Simulation summary

SrPd<sub>4</sub>Si<sub>2</sub> (P4<sub>2</sub>/mnm) / r2SCAN / bulk modulus 132 GPa
ordered Ge<sub>0.0625</sub>Si<sub>0.9375</sub>F<sub>4</sub>(110) slab (P-43m) / r2SCAN / surface energy 0.05 J/m²
Ag<sub>2</sub>GaBSe<sub>4</sub> (I-4) / HSEsol / net moment 0.00 μB per atom
Hf<sub>2</sub>NiGa<sub>3</sub> (Cm) / r2SCAN / density 10.73 g/cm³ / energy above competing phases 27 meV/atom / cohesive energy 4.88 eV/atom / states at Fermi level 0.40 per eV per atom
Ti4N (Cmmm) / r2SCAN / net moment 0.00 μB per atom
Hf<sub>6</sub>C (P-31m) / PBEsol / density 13.14 g/cm³ / energy above competing phases 65 meV/atom / states at Fermi level 0.62 per eV per atom
La2Rh3Al5 (Ibam), (010) surface / r2SCAN / work function 3.63 eV
BeCdSn<sub>2</sub>P<sub>4</sub> (I-4) / r2SCAN with spin-orbit coupling / spin splitting at the valence edge in r2SCAN 0.000 meV / linear coefficient of the valence edge's spin splitting in r2SCAN 0.00 eV Å / share of Rashba's pattern in the valence edge's spins in r2SCAN 0.00 % / spin splitting at the conduction edge in r2SCAN 0.000 meV / linear coefficient of the conduction edge's spin splitting in r2SCAN 0.06 eV Å
SrCa7Ta12O38 (R3), (3-2-12) surface / r2SCAN / surface energy 1.04 J/m²
CdGa<sub>2</sub>Se<sub>2</sub>S<sub>2</sub>(100) slab (C2) / r2SCAN / surface energy 0.52 J/m²
AgZnGaSe<sub>3</sub> (Cm) / r2SCAN / energy of formation -0.62 eV per atom
Nb<sub>11</sub>W<sub>5</sub>(210) slab (Pm-3m) / r2SCAN / surface energy 2.83 J/m²
PbGeTeO<sub>6</sub>(0001) slab (P312) / r2SCAN+rVV10 (remark: may be polar) / surface energy 1.72 J/m²
Gd<sub>2</sub>W<sub>4</sub>O<sub>15</sub> (P2<sub>1</sub>/c) / r2SCAN / density 6.24 g/cm³ / energy above competing phases 24 meV/atom / cohesive energy 6.64 eV/atom
Pb5Bi4 (C2/m), (13-2) surface / r2SCAN+rVV10 / work function 3.93 eV
Ag<sub>3</sub>PS<sub>4</sub> (Pmn2<sub>1</sub>) / r2SCAN / density 4.66 g/cm³ / energy above competing phases -21 meV/atom / cohesive energy 3.24 eV/atom